With HSE06-D3(BJ)//r²SCAN+rVV10 with a ωB97M-V cluster correction, we obtain for the reaction O-AlMe(OiPr)* + H2O → O-AlMe(OH)* + iPrOH (co-reactant's ligand exchange; following O-H* + AlMe2(OiPr) → O-AlMe(OiPr)* + CH4; the grafted Al is bonded to one O and one OH of the surface) on α-cristobalite SiO₂(101) surface with 4.9 single silanol groups/nm² (simulation cell of area 1.63 nm²) (remark: not checked against measurements; includes a rearrangement of the surface) a ΔE_ads of the pre-reaction complex (negative when bound) of -0.97 eV.